Simulation summary

Task: estimate the DFT-PBEsol result for the band of the antisymmetric C-H stretch of CH3 bonded to C (2 modes per cell) at the reacting site after the step OH* + EtSH → SEt* + H2O on hydroxylated monoclinic HfO2(-111), with 2.3 terminal OH and 2.3 bridging OH per nm² (1.3 nm² cell) (remark: the product may have lower forms).
Answer: ⟨d⟩ of the stretching bonds 1.104 Å

Q: What does r2SCAN+rVV10 give for the band of the N-C stretch of CH3 bonded to N (mixed with the C-C stretch of CH3 bonded to C; the 2nd highest in wavenumber of 3 such; one mode per cell) at the reacting site after the step N-H* + Hf(NEtMe)4 → N-Hf(NEtMe)3* + HNEtMe on AlN(10$\bar{1}$0) with all Al on-top sites singly occupied by NH$_{2}$ and all N on-top sites by H (in-plane cell area of 0.9 nm²) (remark: the product may have lower forms)?
A: The ⟨d⟩ of the stretching bonds is 1.452 Å.

Q: What does DFT-PBEsol give for the band of the O-H stretch of OH bonded to Si (3 modes per cell) at the reacting site before the step O-H* + HfCl4 → O-HfCl3* + HCl on hydroxylated (101) face of α-cristobalite SiO$_{2}$ with 4.9 OH nm⁻² present as single silanols (in-plane cell area of 1.6 nm²)?
A: The ⟨d⟩ of the stretching bonds is 0.979 Å.

Q: What does r2SCAN+rVV10 give for the band of the Ge-B stretch of BH2 bonded to two Ge (mixed with the skeletal bend at GeH bonded to B, Ge and two Si; the higher in wavenumber of 2 such; one mode per cell) at the reacting site after the step BH3(g) + H* → BH2* + H2(g) (at a surface Ge atom next to Ge) on H-covered Si(001)-2×1 (2.4 nm² cell) (remark: the product may have lower forms)?
A: The ⟨d⟩ of the stretching bonds is 1.987 Å, the Cartesian interatomic force constant along the bond is 11.6 eV/Å² and the proportion of the band due to the named motion is 48 %.

Q: What does r2SCAN+rVV10 give for the band of the O-H stretch of OH bonded to two Al (the higher in wavenumber of 2 such; 7 modes per cell) on hydroxyl-covered (0001) face of alpha-Al$_{2}$O$_{3}$ with 15.3 bridged OH groups/nm² (in-plane cell area of 1.4 nm²)?
A: The ⟨d⟩ of the stretching bonds is 0.957 Å and the Cartesian interatomic force constant along the bond is 51.1 eV/Å².

Task: estimate the DFT-PBEsol result for the band of the antisymmetric Si-H stretch of SiH3 bonded to Si (one mode per cell) at the reacting site after the step SiH4(g) → SiH3* + H* (at an atom of a step's edge and the lower terrace's nearest (bare Si and bare C); with very narrow terraces) on otherwise H-covered 4H-SiC(000-1) with bilayer steps (in-plane cell area of 2.6 nm²) (remark: the product may have lower forms).
Answer: ⟨d⟩ of the stretching bonds 1.502 Å

Q: What does DFT-PBEsol give for the band of the Al-Cl stretch of Cl bonded to Al (one mode per cell) at the reacting site after the step MoOCl4 → MoOCl3* + Cl* on adsorbate-free Al(111) (in-plane cell area of 1.1 nm²) (remark: the product may have lower forms)?
A: The ⟨d⟩ of the stretching bonds is 2.197 Å.

Q: What does rev-vdW-DF2 give for the band of the symmetric C-H stretch of CH2 bonded to C and S (one mode per cell) at the reacting site after the step EtSH → SEt* + H* (EtSH dissociates at a bond to H) on adsorbate-free Mo(110) (in-plane cell area of 1.1 nm²) (remark: the product may have lower forms)?
A: The ⟨d⟩ of the stretching bonds is 1.101 Å.

Q: What does rev-vdW-DF2 give for the band of the O-H stretch of OH bonded to Ge (4 modes per cell) at the reacting site before the step O-H* + SiMe3(NMe2) → O-SiMe3* + HNMe2 on Ge(100)-(2×1), with one OH and one H on each dimer, and every OH on the same side of the row (1.3 nm² cell)?
A: The ⟨d⟩ of the stretching bonds is 0.976 Å.

Q: What does DFT-PBEsol give for the band of the N-H stretch of hydrogen-bonded NH2 bonded to two Si (the higher in wavenumber of 2 such; one mode per cell) at the reacting site after the step N-H* + MoF6 → N-MoF5* + HF on β-Si$_{3}$N$_{4}$(0001) surface terminated with 6.0 NH$_{2}$ and 6.0 NH per nm² (in-plane cell area of 1.5 nm²) (remark: the product may have lower forms)?
A: The ⟨d⟩ of the stretching bonds is 1.068 Å.

Task: estimate the r2SCAN+rVV10 result for the band of the antisymmetric Si-H stretch of SiH3 bonded to Si (one mode per cell) at the reacting site after the step SiH4(g) → SiH3* + H* (at the two atoms of one dimer (bare Si and bare Si)) on clean Si0.25Ge0.75(001)-2×1 (in-plane cell area of 2.5 nm²) (remark: the product may have lower forms).
Answer: ⟨d⟩ of the stretching bonds 1.486 Å and Cartesian interatomic force constant along the bond 16.6 eV/Å²

Q: What does DFT-PBEsol give for the band of the antisymmetric N-H stretch of NH2 bonded to N and Ru (one mode per cell) at the reacting site after the step N2H4 → NHNH2* + H* (N2H4 dissociates at a bond to H) on adsorbate-free Ru(0001) (in-plane cell area of 1.0 nm²) (remark: the product may have lower forms)?
A: The ⟨d⟩ of the stretching bonds is 1.031 Å.